Computed values

1. Ga vacancy with added H near the interface of amorphous Al2O3 on amorphous InGaZnO4, 2.2 Å deep in a-InGaZnO4, measured from interface 1: r²SCAN (remark: one site in one model; an unsure charge correction; the passivant doesn't stay bonded at the defect; includes a wider rearrangement of the stack; its depth differs with its charge; not checked against measurements) E_b (positive if bound) vs. interstitial H 4.7 Å into amorphous InGaZnO4, E_F at the conduction band minimum of amorphous InGaZnO4 0.57 eV